formula & symmetry & case & method & theoretical VBM–CBM gap [eV] \\
\hline
cubic perovskite lead titanium oxide & - & starting symmetry: Pmmm & DFT (PBEsol) & 1.55 \\
orthorhombic MgAg$_{2}$GeS$_{4}$ & Ama2, no. 40 & - & HSE06 hybrid DFT & 1.81 \\
Zr3CN2 & C2/m & +1.8% shear strain between [001] and [010] & WC & 0.00 \\
rhombohedral RuLaCa$_{2}$O$_{6}$ & R$\bar{3}$, no. 148 & - & AM05 & 0.24 \\